Calculated properties

r2SCAN+rVV10 run on cubic Sr6Sn2NS (Fm-3m) finished: unscreened Drude plasma energy = 2.22 eV, lowest plasmon energy = 5.44 eV, αs (opaque sample) = 70 %, fraction of daylight transmitted by a 10-nm-thick film = 46 %, average interband ε₂ between 800 and 2500 nm = 2.7
r2SCAN meta-GGA run on tetragonal ZrIn2Al (P4/mmm) finished: unscreened Drude plasma energy = 5.82 eV, minimum principal-axis bare plasma energy ħω_p,min = 5.54 eV, lowest plasmon energy = 13.60 eV, αs (opaque sample) = 38 %, fraction of daylight transmitted by a 10-nm-thick film = 22 %, hyperbolic window width = 0.00 eV
r2SCAN meta-GGA run on cubic ordered BaMg0.5Zn0.5 (Fm-3m) finished: unscreened Drude plasma energy = 4.25 eV, lowest plasmon energy = 7.93 eV, −ε′/ε″ (633 nm) = 0.16, αs (opaque sample) = 39 %, fraction of daylight transmitted by a 10-nm-thick film = 35 %, average interband ε₂ between 800 and 2500 nm = 22
r2SCAN meta-GGA run on hexagonal SmIrIn (P-62m) finished: unscreened Drude plasma energy = 3.23 eV, minimum principal-axis bare plasma energy ħω_p,min = 2.64 eV, lowest plasmon energy = 13.65 eV, αs (opaque sample) = 42 %, fraction of daylight transmitted by a 10-nm-thick film = 27 %, hyperbolic window width = 0.00 eV